Simulation summary

Te (Pm-3m), (311) slab, thickness t = 10.5 Å | HSE12s+SOC | electronic density of states near the Fermi level (within about 0.2 eV): 0.412 states/eV per atom